Simulation summary

According to r2SCAN+rVV10, YMg₃AsP₂ [P6₃mc] has an E_f of -1.06 eV per atom. According to HSE06+D3, BaCuO2 [C2] has an E_f of -1.48 eV per atom. According to HSE06, CeMnCl₆ [P2/c] has an E_f of -1.81 eV per atom. According to r2SCAN+rVV10, Hf₂Se₅ [P2₁/m] has an E_f of -1.33 eV per atom.